1. reaction 1/3 [CuCl]3(g) + 1/2 HCHO(g) → Cu(s) + 1/2 CO(g) + HCl(g): CCSD(T) with measured sublimation enthalpies enthalpy of reaction at 298 K 0.09 eV
2. the reaction Ti(CH3)2Cp2(g) + 4 SiH3Cl(g) → TiSi2(s) + 2 SiCl2(g) + 5 C2H4(g) + 2 CH4(g): ωB97M-V with measured sublimation enthalpies and rev-vdW-DF2's formation energy of the solid (remark: this method missed its lab check) enthalpy of reaction at 298 K 0.77 eV
3. reaction 1/2 Al(CH3CH(CH2)CH3)3(g) + IrCl(CO)3(g) → Ir(s) + 1/2 Al(CH3CH(CH2)CH3)Cl2(g) + CH3C(CH2)CH3(g) + 3 CO(g) + 1/2 H2(g): ωB97M-V with measured sublimation enthalpies (remark: this method missed its lab check) enthalpy of reaction at 298 K 0.59 eV
4. reaction WOF4(g) + H2(g) + 4/3 NH3(g) → W(s) + 2/3 N2(g) + H2O(g) + 4 HF(g): ωB97M(2) with measured sublimation enthalpies (remark: the same calculation in ωB97M-V missed its lab check) enthalpy of reaction at 298 K 2.55 eV